formula, space group, functional, result
Ti6MoW3Al2, I4mm, DFT-r2SCAN, density 8.517 g/cm³; mean distance to the nearest neighbour 2.707 Å; lattice constant a 4.565 Å; lattice constant c 18.50 Å; mean distance from Mo to its 14 nearest neighbours 2.927 Å; mean distance from W to its 14 nearest neighbours 2.925 Å
CsLuGaF₇, Amm2, SOGGA, formation energy -3.2 eV per atom